First-principles data

Q: What does r2SCAN give for the (100) surface of BaSn2Ge2 (I4/mmm) (7.4 Å film)?
A: The work function is 3.55 eV.

Q: What does vdW-DF-C09 give for the (101̄0) facet of trigonal Rh₇Ni₂ (P3̄1m) (7.9-Å-thick slab)?
A: The work function is 4.46 eV.

Task: estimate the PBEsol result for the (1 0 0) facet of orthorhombic SrPtGa₃ (Cmcm) (12.6-Å-thick slab).
Answer: work function 3.95 eV

Task: estimate the BEEF-vdW result for a (101) slab of RuCo₄Al₅ (~11 Å thick ({510} of the parent cubic lattice)).
Answer: work function 4.32 eV

Q: What does r2SCAN give for the (0 0 1) facet of cubic Co₄InS₈ (F4̄3m) (9.6-Å-thick slab)?
A: The work function is 5.69 eV.

Task: estimate the PBEsol result for the (1 1 0) facet of tetragonal Sc₅IrNi₄ (P4/mmm) (8.8-Å-thick slab).
Answer: work function 3.69 eV

Q: What does r2SCAN give for the (1 1 0) facet of tetragonal HfNb₂Mo (P4/mmm) (4.6-Å-thick slab)?
A: The work function is 4.35 eV.

Q: What does HSEsol give for the (0 0 1) facet of tetragonal MgCu₄P₂ (P4₂/mnm) (7.4-Å-thick slab) (remark: doubtful)?
A: The work function is 5.46 eV.

Task: estimate the r2SCAN result for the (0 1 0) facet of orthorhombic Pt₅Ni (Cmmm) (17.4-Å-thick slab) (remark: doubtful).
Answer: work function 5.60 eV

Task: estimate the r2SCAN+SOC result for the (1 0 0) facet of tetragonal MgLaSn (I4/mmm) (9.1-Å-thick slab).
Answer: work function 3.41 eV

Task: estimate the r2SCAN result for the (100) surface of PdAuAg (C2) (9.2 Å film).
Answer: work function 4.88 eV

Task: estimate the LDA result for the (1 0 1) facet of tetragonal Ba₂Zn (I4/mcm) (5.5-Å-thick slab).
Answer: work function 0.86 eV